Computed values

DFT-PBEsol run on TiW6 (space group Fmmm) finished: volume = 16 Å³ per atom
DFT-PBE run on ZrHf2NbN4 (space group Cmmm) finished: calculated band gap = 0.0 eV
DFT-PBE run on NbTa2N3 (space group Pmm2, #25) (remark: doubtful: it includes the strain energy of another functional's geometry) finished: energy of formation = -1.3 eV per atom
r2SCAN+rVV10 run on ordered Sn0.75Ge0.25O, two-dimensional crystal finished: ionization potential = 5.7 eV